DFT results

With r²SCAN+rVV10, we obtain for rhombohedral La₈Sb₃Te₄Se (space group R3̄m) a states at the Fermi level per eV per atom of its element (Se 4p) of 0.037. With r2SCAN, we obtain for orthorhombic VMo₂B₂ (space group Cmmm) a states at the Fermi level per eV per atom of its element (V 3d) of 0.97, a states at the Fermi level per eV per atom of its element (Mo 4d) of 0.46 and a states at the Fermi level per eV per atom of its element (B 2p) of 0.067. Calculations on monoclinic AgIn₆Ga₂ (space group C2/m) with r2SCAN yield a states at the Fermi level per eV per atom of its element (Ag 4d) of 0.053, a states at the Fermi level per eV per atom of its element (In 5s) of 0.11, a states at the Fermi level per eV per atom of its element (In 5p) of 0.28, a states at the Fermi level per eV per atom of its element (Ga 4s) of 0.095 and a states at the Fermi level per eV per atom of its element (Ga 4p) of 0.28. With r2SCAN, we obtain for BaMgZn (space group P21/c) a states at the Fermi level per eV per atom of its element (Ba 5d) of 1.01 and a states at the Fermi level per eV per atom of its element (Zn 3d) of 0.004. Calculations on CeAu2Cl6 (space group C2/c) with r²SCAN+rVV10 yield a states at the Fermi level per eV per atom of its element (Ce 5d) of 0.007, a states at the Fermi level per eV per atom of its element (Ce 4f) of 2.90, a states at the Fermi level per eV per atom of its element (Au 5d) of 0.37 and a states at the Fermi level per eV per atom of its element (Cl 3p) of 0.068. With r²SCAN+rVV10, we obtain for Nb2S (space group P4/nmm) a states at the Fermi level per eV per atom of its element (Nb 4d) of 0.87 and a states at the Fermi level per eV per atom of its element (S 3p) of 0.15. With r2SCAN, we obtain for tetragonal Ba₂Sr₂Pd (space group P4/mmm) a states at the Fermi level per eV per atom of its element (Ba 5d) of 0.80, a states at the Fermi level per eV per atom of its element (Sr 4d) of 0.69 and a states at the Fermi level per eV per atom of its element (Pd 4d) of 0.040. Calculations on MgNi3P2 (space group C2/m) with r2SCAN yield a states at the Fermi level per eV per atom of its element (Ni 3d) of 0.54 and a states at the Fermi level per eV per atom of its element (P 3p) of 0.34. With r2SCAN, we obtain for hexagonal Zr₃Rh₃Zn₂ (space group P6₃/mcm) a states at the Fermi level per eV per atom of its element (Zr 4d) of 0.95, a states at the Fermi level per eV per atom of its element (Rh 4d) of 0.36 and a states at the Fermi level per eV per atom of its element (Zn 3d) of 0.015. With r2SCAN, we obtain for monoclinic Ca₂La₂PdPt₂ (space group C2/m) a states at the Fermi level per eV per atom of its element (Ca 3d) of 0.28, a states at the Fermi level per eV per atom of its element (La 5d) of 0.78, a states at the Fermi level per eV per atom of its element (La 4f) of 0.059, a states at the Fermi level per eV per atom of its element (Pd 4d) of 0.080 and a states at the Fermi level per eV per atom of its element (Pt 5d) of 0.093. With r2SCAN, we obtain for W3Ru3Ir2 (space group Pmmm) a states at the Fermi level per eV per atom of its element (W 5d) of 0.48, a states at the Fermi level per eV per atom of its element (Ru 4d) of 0.79 and a states at the Fermi level per eV per atom of its element (Ir 5d) of 0.42. With r2SCAN, we obtain for Nb2NiGa3 (space group P63/mmc) a states at the Fermi level per eV per atom of its element (Nb 4d) of 0.52, a states at the Fermi level per eV per atom of its element (Ni 3d) of 0.41, a states at the Fermi level per eV per atom of its element (Ga 4s) of 0.007 and a states at the Fermi level per eV per atom of its element (Ga 4p) of 0.085. With r²SCAN+rVV10, we obtain for monoclinic CdBi₂ (space group C2/m) a states at the Fermi level per eV per atom of its element (Cd 4d) of 0.009, a states at the Fermi level per eV per atom of its element (Bi 6s) of 0.030 and a states at the Fermi level per eV per atom of its element (Bi 6p) of 0.55. Calculations on hexagonal Sc₄AuZnC₂ (space group P6̄m2) with r2SCAN yield a states at the Fermi level per eV per atom of its element (Sc 3d) of 0.41, a states at the Fermi level per eV per atom of its element (Au 5d) of 0.033, a states at the Fermi level per eV per atom of its element (Zn 3d) of 0.005 and a states at the Fermi level per eV per atom of its element (C 2p) of 0.10. With r2SCAN, we obtain for hexagonal YMgZn₂ (space group P6₃/mmc) a states at the Fermi level per eV per atom of its element (Y 4d) of 0.60 and a states at the Fermi level per eV per atom of its element (Zn 3d) of 0.006. With r2SCAN, we obtain for rhombohedral Ba₂CaSbO₆ (space group R3̄) a states at the Fermi level per eV per atom of its element (Ba 5d) of 0.056, a states at the Fermi level per eV per atom of its element (Ca 3d) of 0.017, a states at the Fermi level per eV per atom of its element (Sb 5s) of 0.00, a states at the Fermi level per eV per atom of its element (Sb 5p) of 0.008 and a states at the Fermi level per eV per atom of its element (O 2p) of 0.87. With r2SCAN, we obtain for tetragonal Sc₄AuIn₃ (space group P4/mmm) a states at the Fermi level per eV per atom of its element (Sc 3d) of 0.97, a states at the Fermi level per eV per atom of its element (Au 5d) of 0.10, a states at the Fermi level per eV per atom of its element (In 5s) of 0.027 and a states at the Fermi level per eV per atom of its element (In 5p) of 0.21. With r2SCAN, we obtain for tetragonal Ca₂AgGa₇ (space group P4mm) a states at the Fermi level per eV per atom of its element (Ca 3d) of 0.17, a states at the Fermi level per eV per atom of its element (Ag 4d) of 0.044, a states at the Fermi level per eV per atom of its element (Ga 4s) of 0.043 and a states at the Fermi level per eV per atom of its element (Ga 4p) of 0.19. With r2SCAN, we obtain for Fe2Pd8Al (space group C2/m) a states at the Fermi level per eV per atom of its element (Fe 3d) of 0.82, a states at the Fermi level per eV per atom of its element (Pd 4d) of 0.29 and a states at the Fermi level per eV per atom of its element (Al 3p) of 0.34. Calculations on orthorhombic ScCoSi (space group Pnma) with r2SCAN yield a states at the Fermi level per eV per atom of its element (Sc 3d) of 0.36, a states at the Fermi level per eV per atom of its element (Co 3d) of 0.38 and a states at the Fermi level per eV per atom of its element (Si 3p) of 0.17. Calculations on orthorhombic Sr₃Pt₄Al₄ (space group Cmcm) with r2SCAN yield a states at the Fermi level per eV per atom of its element (Sr 4d) of 0.43, a states at the Fermi level per eV per atom of its element (Pt 5d) of 0.21 and a states at the Fermi level per eV per atom of its element (Al 3p) of 0.56. Calculations on monoclinic Cr₅Rh₆Sb (space group C2/m) with r2SCAN yield a states at the Fermi level per eV per atom of its element (Cr 3d) of 0.77, a states at the Fermi level per eV per atom of its element (Rh 4d) of 0.58, a states at the Fermi level per eV per atom of its element (Sb 5s) of 0.027 and a states at the Fermi level per eV per atom of its element (Sb 5p) of 0.15. Calculations on orthorhombic TbPt₂Si (space group Pnma) with r2SCAN yield a states at the Fermi level per eV per atom of its element (Tb 5d) of 0.48, a states at the Fermi level per eV per atom of its element (Pt 5d) of 0.16 and a states at the Fermi level per eV per atom of its element (Si 3p) of 0.27. Calculations on La3Ru4P4 (space group Immm) with r2SCAN yield a states at the Fermi level per eV per atom of its element (La 5d) of 0.54, a states at the Fermi level per eV per atom of its element (La 4f) of 0.11, a states at the Fermi level per eV per atom of its element (Ru 4d) of 0.85 and a states at the Fermi level per eV per atom of its element (P 3p) of 0.34.